Sc2VN3 (space group P-3m1), (10-10) surface, 8.0 Å film; PBE; electron work function: 2.96 eV
Ta2O5 (space group Pmmn), Cl substitutional on O (ClO) (site 3 of 3), 2.5% Cl; PBEsol; unit-cell parameter a: 3.852 Å; b-axis lattice constant: 13.18 Å; unit-cell parameter c: 3.845 Å; mean dopant–neighbour distance over the 2 closest atoms: 2.454 Å; volume change per atom: 1.141 %